DFT results

| compound | system | functional | remark | shortest Al–Al bond length [angstrom] | largest bond length d(Al–Al) [angstrom] | length of the Al-F bond to the adsorbed species [angstrom] |
|---|---|---|---|---|---|---|
| bare Al(111) surface | surface Al atom (bonded to 9 Al, and to F of the adsorbate; 0.2 Å above the adsorbate-free surface's top heavy atom; one of 2 alike) beside the adsorbed product of the step WF5* → WF4* + F* (earlier: WF6 dissociates at its bond to F), areal coverage of 0.91 per square nanometer | r²SCAN+rVV10 | not fully relaxed in its magnetic state; may be in another magnetic state; the product may have lower forms | 2.79 | 3.01 | 1.89 |